DFT results

Task: estimate the r2SCAN meta-GGA result for the Se_O defect in cubic antiperovskite Ba3SnO (1 out of 8).
Answer: substitutional energy 2.83 eV

Task: estimate the DFT (PBEsol) result for Si substituting for C in Ni3C (R-3c) (1 in 8).
Answer: substitutional energy 0.67 eV

Task: estimate the rVV10 result for the Sn_Sb defect (next to 3 Ag) in hexagonal Ba2AgAuSb2 (P-6m2) (1 out of 8) (remark: doubtful: it includes the strain energy of another functional's geometry).
Answer: substitutional energy 0.93 eV

Task: estimate the HSE06 hybrid DFT result for the F_O defect (5-fold site) in monoclinic Rb3FeO3 (C2/m) (1 out of 12).
Answer: substitutional energy -1.17 eV

Task: estimate the AM05 result for the Zn_Pt defect in orthorhombic NbPtSi (Pnma) (1 out of 8) (remark: doubtful: it includes the strain energy of another functional's geometry).
Answer: substitutional energy 1.43 eV

Task: estimate the optB88-vdW result for Au substituting for Zn (site 1 of 3) in Hf6CuZn5 (C2/m) (1 in 10) (remark: doubtful: it includes the strain energy of another functional's geometry).
Answer: substitutional energy -0.54 eV

Q: What does SevenNet-l3i5+D3(BJ) (machine-learned potential) give for the Bi_S defect (next to 1 Mo and 2 Ti) in monoclinic TiMo2S3Se3 (Cm) (1 out of 9)?
A: The substitutional energy is 2.18 eV.

Task: estimate the DFT-LDA result for Ga substituting for Al in BaLaAl2Ge2 (P-3m1) (1 in 8) (remark: doubtful: it includes the strain energy of another functional's geometry).
Answer: substitutional energy -0.21 eV